Calculated properties

W (#229), Os in solid solution by PBEsol on r²SCAN geometries (remark: the same calculation in r2SCAN missed its lab check on differences between solutes) -> equilibrium activation energy for diffusion by the vacancy mechanism, relative to its most stable site 4.55 eV